Simulation summary

phenol adsorbed on Ru(0001), with a quarter layer of O in hcp hollows (2×2), intact molecule, surface coverage 0.99 nm^-2 by rev-vdW-DF2 => min. d(C–Ru), adsorbate C to surface Ru 2.21 Å